First-principles data

r2SCAN+rVV10 run on trigonal GST(0001) on an orthorhombic gold(III) oxide (010) substrate, fit 2 finished: work of separation = 1.01 J/m², shortest distance across = 2.20 Å, interface dipole = -1.73 eV
r2SCAN+rVV10 run on Fm-3m SrO(100) on Fd-3m Si(100) finished: work of separation = 0.874 J/m², shortest distance across = 1.67 Å, interface dipole = -3.04 eV
r2SCAN+rVV10 run on orthorhombic AlInN2(010) [wurtzite (10-10)] on a hafnium oxide (010) (Pbca) substrate finished: work of separation = 1.91 J/m², shortest distance across = 2.10 Å
r2SCAN+rVV10 run on hexagonal yttrium disilicide (10-10) on an orthorhombic silver sulfate (111) substrate, fit 2 (remark: this method failed a lab check: work of separation) finished: work of separation = 1.35 J/m²
r2SCAN+rVV10 run on P63/mmc Re(0001) on P21/c MoO2(10-1), fit 2 finished: work of separation = 3.20 J/m², shortest distance across = 2.08 Å, contact potential = 0.185 eV
r2SCAN+rVV10 run on CsCl-type TbMg(100) on an α-Li2O(111) substrate (remark: this method failed a lab check: work of separation) finished: work of separation = 0.699 J/m²
r2SCAN+rVV10 run on rhombohedral Pt3Te4(0001) on a face-centered cubic platinum(110) substrate finished: work of separation = 2.23 J/m², shortest distance across = 2.47 Å, contact potential = -0.649 eV
r2SCAN+rVV10 run on cubic iridium(100) on a hexagonal YCuO2(11-22) substrate (remark: this method failed a lab check: work of separation) finished: work of separation = 2.07 J/m²
r2SCAN+rVV10 run on hexagonal magnesium(10-10) on an orthorhombic copper germanide (001) substrate finished: work of separation = 1.88 J/m², shortest distance across = 2.57 Å, contact potential = -1.02 eV
r2SCAN+rVV10 run on rhombohedral Zr3O(0001) on a trigonal magnesium iodide (0001) substrate (remark: this method failed a lab check: work of separation) finished: work of separation = 0.422 J/m²
r2SCAN+rVV10 run on fcc copper(111) on a rhombohedral RbTmO2(0001) substrate (remark: this method failed a lab check: work of separation) finished: work of separation = 0.469 J/m²
r2SCAN+rVV10 run on scheelite zirconium germanate (112) on a cubic tin telluride (110) substrate, fit 2 finished: work of separation = 0.896 J/m², shortest distance across = 2.12 Å, interface dipole = 0.537 eV
r2SCAN+rVV10 run on body-centered cubic sodium(110) on a bcc cesium(110) substrate finished: work of separation = 0.313 J/m², shortest distance across = 4.05 Å, contact potential = 0.791 eV
r2SCAN+rVV10 run on cubic zinc sulfide (110) on an orthorhombic ruthenium diarsenide (010) substrate finished: work of separation = 1.25 J/m², shortest distance across = 2.44 Å, interface dipole = 0.308 eV
r2SCAN+rVV10 run on α-Al(100) on a tetragonal InGaP2(001) [zincblende (100)] substrate, fit 3 (remark: this method failed a lab check: work of separation) finished: work of separation = 1.22 J/m²
r2SCAN+rVV10 run on cubic titanium nitride (100) on a loellingite iron diarsenide (101) substrate (remark: this method failed a lab check: work of separation) finished: work of separation = 1.66 J/m²
r2SCAN+rVV10 run on cubic scandium antimonide (100) on a cubic FeCo(110) substrate finished: work of separation = 2.46 J/m², shortest distance across = 2.50 Å, contact potential = -0.750 eV
r2SCAN+rVV10 run on bct indium(110) on a cubic PdCu3(100) substrate, fit 2 finished: work of separation = 2.49 J/m², shortest distance across = 2.52 Å, contact potential = -0.942 eV
r2SCAN+rVV10 run on cubic YPd3(111) on a cubic LaPd3(111) substrate finished: work of separation = 3.27 J/m², shortest distance across = 2.89 Å, contact potential = 0.447 eV
r2SCAN+rVV10 run on cubic Mo3Ge(100) on a polar orthorhombic zirconia(100) substrate (remark: this method failed a lab check: work of separation) finished: work of separation = 2.15 J/m²
r2SCAN+rVV10 run on tetragonal barium titanate (110) on a rhombohedral aluminum fluoride (10-14) substrate finished: work of separation = 1.37 J/m², shortest distance across = 1.82 Å, interface dipole = -3.04 eV
r2SCAN+rVV10 run on orthorhombic germanium monosulfide (001) on a cubic indium phosphide (110) substrate finished: work of separation = 0.464 J/m², shortest distance across = 2.38 Å, interface dipole = -0.171 eV
r2SCAN+rVV10 run on cubic copper(I) bromide (110) on a cubic silicon(110) substrate finished: work of separation = 1.35 J/m², shortest distance across = 2.20 Å, interface dipole = -0.489 eV
r2SCAN+rVV10 run on body-centered cubic lithium(111) on a rhombohedral gallium oxide (0001) substrate (remark: this method failed a lab check: work of separation) finished: work of separation = 2.73 J/m²